crystal, symmetry, case, theory, remark, result, expt.
CdMg5Te6, C2, -1% uniaxial strain along [010], r²SCAN, -, hole conductivity effective mass (directional harmonic mean) 0.510 m₀, -
SnSi₃O₈, #71, "(001) plane strained biaxially by -3%, remaining dimensions unchanged", GGA-PBE, -, hole conductivity effective mass (directional harmonic mean) 1.394 m₀; elastic strain energy 42.67 meV per atom; mean in-plane stress σ∥ (positive = tensile) -26.11 GPa, -
RbAu4In6, P-6m2, -, PBEsol+D3, -, calculated electronic band gap 0.00 eV, -
ThIrPb, P-62m, -, AM05, -, N(E) within ~0.2 eV of EF 0.283 states/eV per atom, -
ZnK₄CSe, #160, "biaxial ε∥ = -3%, (0001) plane", DFT-LDA, doubtful, N(E) within ~0.2 eV of EF 0.092 states/eV per atom, -
bcc antimony, -, -, PBE+D3(BJ), -, bulk modulus B0 70 GPa, "Sb (trigonal, R-3m): bulk modulus = 40.4 GPa (single crystal, 295 K, Reuss value from single-crystal elastic constants)"
Cd₅SSe₂Te₂, #160, in the Hg₅SSe₂Te₂ lattice, GGA-PBE, -, "average distance from each atom to its closest neighbor 2.712 angstrom; ⟨dNN⟩ (Cd site, 4-fold coordination) 2.764 angstrom", -
galena (PbS), Fm-3m, -, r²SCAN, -, lattice constant a 5.975 angstrom; density ρ 7.451 g/cm3; average distance from each atom to its closest neighbor 2.987 angstrom; shortest Pb–neighbor distance in the first coordination shell 2.987 angstrom; maximum first-shell bond length around lead 2.987 angstrom, "a = 5.92 Å (galena), density = 7.6 g/cm³ (cubic, 298 K)"
YSnSbTe₄, -, "2D sheet, in the SnBiSbTe₄ lattice", GGA-PBE, -, "average distance from each atom to its closest neighbor 3.072 angstrom; vertical distance between the top and bottom atoms 11.00 angstrom; ⟨dNN⟩ (Y site, 6-fold coordination) 3.109 angstrom", -
RbLiTaNbO6, R3m, -, GGA-PBE, doubtful: it includes the strain energy of another functional's geometry, ΔEf -2.53 eV/atom, -
RuZrCaPbO₆, #216, -, GGA-PBEsol, -, volume per atom 12.8 Å³ per atom, -
PbSnCs₂I₆, #123, -, PET-MAD-S 1.6 (machine-learned potential), -, bulk modulus B0 15 GPa, -